When the FeSi2(110)/GeSb2Te4(0001) interface is calculated with r2SCAN+rVV10, the ideal work of separation (W_sep) is 0.731 J/m^2, the minimum atom–atom distance between film and substrate is 2.56 Å and the interface dipole Δ is 0.474 eV. When P21/m TaSe3(001) on Pm-3m YZn(110) is calculated with r2SCAN+rVV10, the ideal work of separation (W_sep) is 1.96 J/m^2, the minimum atom–atom distance between film and substrate is 2.56 Å and the interfacial contact potential is 1.95 eV. When the CoAl2O4(110)/ZnSe(110) interface is calculated with r2SCAN+rVV10, the ideal work of separation (W_sep) is 1.07 J/m^2, the minimum atom–atom distance between film and substrate is 1.95 Å and the interface dipole Δ is -0.150 eV. When the IrO2(100)/Ag3PS4(100) interface is calculated with r2SCAN+rVV10 (remark: this method failed a lab check: work of separation), the ideal work of separation (W_sep) is 1.57 J/m^2. When Fm-3m HgF2(111) on R-3m YOF(0001) is calculated with r2SCAN+rVV10, the ideal work of separation (W_sep) is 1.09 J/m^2, the minimum atom–atom distance between film and substrate is 2.40 Å and the interface dipole Δ is 0.00784 eV. When the V2AlC(0001)/Pd2Si(0001) interface, lattice match 3 is calculated with r2SCAN+rVV10, the ideal work of separation (W_sep) is 4.30 J/m^2, the minimum atom–atom distance between film and substrate is 2.49 Å and the interfacial contact potential is 0.501 eV. When the Sc2Se3(001)/CdTe(110) interface is calculated with r2SCAN+rVV10, the ideal work of separation (W_sep) is 0.340 J/m^2, the minimum atom–atom distance between film and substrate is 2.75 Å and the interface dipole Δ is 0.106 eV. When Fm-3m Ag(110) on P63mc InN(11-20) is calculated with r2SCAN+rVV10 (remark: this method failed a lab check: work of separation), the ideal work of separation (W_sep) is 1.46 J/m^2. We ran r2SCAN+rVV10 on the KSmS2(10-14)/MoSe2(0001) interface and found that its ideal work of separation (W_sep) is 0.344 J/m^2, its minimum atom–atom distance between film and substrate is 3.45 Å and its interface dipole Δ is -0.162 eV. We ran r2SCAN+rVV10 on the YAg(111)/TiGe2(010) interface and found that its ideal work of separation (W_sep) is 2.80 J/m^2, its minimum atom–atom distance between film and substrate is 2.83 Å and its interfacial contact potential is -2.06 eV. When the Sr2Nb2O7(010)/AgAlO2(10-10) interface is calculated with r2SCAN+rVV10, the ideal work of separation (W_sep) is 0.773 J/m^2, the minimum atom–atom distance between film and substrate is 2.35 Å and the interface dipole Δ is -0.949 eV. When I-42d AgAlSe2(110) on Fd-3m Ge(111) is calculated with r2SCAN+rVV10, the ideal work of separation (W_sep) is 1.02 J/m^2, the minimum atom–atom distance between film and substrate is 2.47 Å and the interface dipole Δ is 0.0667 eV. We ran r2SCAN+rVV10 on the NbAu2(11-20)/LaZn(100) interface, lattice match 3 and found that its ideal work of separation (W_sep) is 3.33 J/m^2, its minimum atom–atom distance between film and substrate is 2.49 Å and its interfacial contact potential is 0.881 eV. We ran r2SCAN+rVV10 on the Li(110)/Pt2B(10-10) interface, lattice match 4 and found that its ideal work of separation (W_sep) is 2.80 J/m^2, its minimum atom–atom distance between film and substrate is 2.22 Å and its interfacial contact potential is -2.20 eV. When Cu(001) deposited on TiO2(101) (rutile type) is calculated with r2SCAN+rVV10 (remark: this method failed a lab check: a work of adhesion's change between two substrates), the separation work is 1.12 J/m^2, the W_adh (upper limit 2 × metal surface energy) is 1.12 J/m^2 and the equilibrium contact angle is 116 deg. When the cubic GeTe(100)/InSe(0001) (P63/mmc) interface, lattice match 2 is calculated with r2SCAN+rVV10, the ideal work of separation (W_sep) is 0.284 J/m^2, the minimum atom–atom distance between film and substrate is 3.54 Å and the interface dipole Δ is -0.0827 eV. When P6/mmm TaB2(10-11) on Fm-3m Li2O(111) is calculated with r2SCAN+rVV10 (remark: this method failed a lab check: work of separation), the ideal work of separation (W_sep) is 0.835 J/m^2. When the In(101)/ZnSe(110) interface is calculated with r2SCAN+rVV10 (remark: this method failed a lab check: work of separation), the ideal work of separation (W_sep) is 0.444 J/m^2. When the CuSe2(101)/LaCuO3(01-12) interface, lattice match 2 is calculated with r2SCAN+rVV10, the ideal work of separation (W_sep) is 1.11 J/m^2, the minimum atom–atom distance between film and substrate is 1.76 Å and the interfacial contact potential is -1.25 eV. We ran r2SCAN+rVV10 on the RbO(011)/rhombohedral Al2O3(0001) interface and found that its ideal work of separation (W_sep) is 1.29 J/m^2, its minimum atom–atom distance between film and substrate is 1.78 Å and its interface dipole Δ is -2.50 eV. When the Ni3Si(110)/NiTe2(0001) interface is calculated with r2SCAN+rVV10, the ideal work of separation (W_sep) is 2.58 J/m^2, the minimum atom–atom distance between film and substrate is 2.46 Å and the interfacial contact potential is 0.0110 eV. When I-4 Ni3P(110) on F-43m NiMnSb(100) is calculated with r2SCAN+rVV10, the ideal work of separation (W_sep) is 3.19 J/m^2, the minimum atom–atom distance between film and substrate is 2.11 Å and the interfacial contact potential is 1.00 eV. We ran r2SCAN+rVV10 on the Ti2AlC(0001)/Ti3AlC2(0001) interface and found that its ideal work of separation (W_sep) is 4.70 J/m^2, its minimum atom–atom distance between film and substrate is 2.86 Å and its interfacial contact potential is 0.443 eV. We ran r2SCAN+rVV10 on the CdTe(110)/YScO3(001) interface and found that its ideal work of separation (W_sep) is 0.631 J/m^2, its minimum atom–atom distance between film and substrate is 2.22 Å and its interface dipole Δ is 0.617 eV. We ran r2SCAN+rVV10 on the SrPd5(0001)/LaRu2(111) interface and found that its ideal work of separation (W_sep) is 3.74 J/m^2, its minimum atom–atom distance between film and substrate is 2.63 Å and its interfacial contact potential is 2.27 eV. We ran r2SCAN+rVV10 on the A15 W(111)/ThO2(111) interface (remark: this method failed a lab check: work of separation) and found that its ideal work of separation (W_sep) is 2.70 J/m^2. When P-4m2 AlInAs2(112) [zincblende (110)] on P63/mmc WSe2(0001) is calculated with r2SCAN+rVV10, the ideal work of separation (W_sep) is 0.254 J/m^2, the minimum atom–atom distance between film and substrate is 3.42 Å and the interface dipole Δ is 0.0514 eV. We ran r2SCAN+rVV10 on the Ta5Si3(110)/PbSe(110) interface (remark: this method failed a lab check: work of separation) and found that its ideal work of separation (W_sep) is 2.27 J/m^2. When Im-3m Fe(100) on Pm-3m SrTiO3(100) is calculated with r2SCAN+rVV10 (remark: this method failed a lab check: work of separation), the ideal work of separation (W_sep) is 2.70 J/m^2. We ran r2SCAN+rVV10 on Fm-3m TiN(100) on Pnma SrZrO3(010) (remark: this method failed a lab check: work of separation) and found that its ideal work of separation (W_sep) is 2.31 J/m^2. When the Al(100)/Nb5Si3(100) interface, lattice match 2 is calculated with r2SCAN+rVV10, the ideal work of separation (W_sep) is 3.47 J/m^2, the minimum atom–atom distance between film and substrate is 2.52 Å and the interfacial contact potential is 0.304 eV. We ran r2SCAN+rVV10 on the ZrSiO4(100)/Al4C3(0001) interface and found that its ideal work of separation (W_sep) is 0.906 J/m^2, its minimum atom–atom distance between film and substrate is 1.91 Å and its interface dipole Δ is -0.380 eV.